Compound  System  Functional  Remark  ΔG‡ at 25 °C (maximum rise in G from the reactants or any prior minimum) [kJ mol⁻¹]
cleavage of the Si-N bond in Si(OH)F₂-NHSiH₃ (Si3N4 cluster model) by aqueous HF in the presence of HCl  3 more waters included explicitly, 1 mol dm⁻³ etchant with its components already associated, proceeds associatively, not by the lowest path found  LC-ωPBE-D3(BJ)/SMD//B3LYP-D4  this method missed its lab check; rough, as a constrained structure stands in for a saddle; ωB97M-V's Si-N barriers are far below those from measured etch rates  56.6